DFT results

According to transition-state theory on RPBE//r2SCAN+rVV10, the reaction SH* → S* + H* (decomposition of an adsorbed fragment; the group's H moves to a surface Sb atom that is three or more bonds from its site, and its S atom bonds to a surface Sb atom that is bonded to its site) at two bonded surface atoms (Ga-SH and Sb-H) on otherwise clean GaSb(110) (1.58 nm² cell) (remark: r2SCAN+rVV10 missed its lab check on barriers) has a log₁₀ of the first-order rate constant for barrier crossing at 400 °C, in s⁻¹ of 0.2, a log₁₀ of the first-order rate constant for barrier crossing at 550 °C, in s⁻¹ of 2.5 and a log₁₀ of the first-order rate constant for barrier crossing at 700 °C, in s⁻¹ of 4.0.
At the r2SCAN+rVV10 level, a Co atom (in C12H10Co2O6; bonded to 6 C and Co) of reacted dicobalt hexacarbonyl tert-butylacetylene (rearranged) on bare monoclinic ZrO2(-111) (coverage 0.75 per nm²) (remark: other products may be lower) shows a minimum bond distance r_min(Co–C) of 1.75 Å, a largest bonded Co–C distance of 2.31 Å, a bonded Co–Co distance of 2.46 Å and a vertical offset Δz from the highest non-H atom of the pre-adsorption surface of 3.0 Å.
At the rev-vdW-DF2 level, an ordered monolayer of the thiol C18H38S (R-SH → RS* + ½ H2, R = octadecyl) on bare (100) surface of TiC (4.29 molecules/nm², 2 per cell) (remark: this kind of calculation missed its lab check; such changes were mostly too negative) shows a work function shift relative to the uncoated surface of -1.88 eV.
According to transition-state theory on HSE06-D3(BJ)//r2SCAN+rVV10, the reaction O-H* + O-SiH(NMe2)2* → (O)2SiH(NMe2)* + HNMe2 (later ligand exchange; following O-H* + SiH(NMe2)3 → O-SiH(NMe2)2* + HNMe2; the grafted Si is bonded to one O of the surface) on hydroxylated α-Al2O3(0001) with 15.3 bridging OH/nm² (lateral cell area of 1.37 nm²) (remark: r2SCAN+rVV10 missed its lab check on barriers; a higher saddle may lie on the way; a lower path may exist) has a log₁₀ of the first-order rate constant for barrier crossing at 100 °C, in s⁻¹ of 1.5, a log₁₀ of the first-order rate constant for barrier crossing at 200 °C, in s⁻¹ of 3.8, a log₁₀ of the first-order rate constant for barrier crossing at 300 °C, in s⁻¹ of 5.3 and a log₁₀ of the first-order rate constant for barrier crossing at 400 °C, in s⁻¹ of 6.3.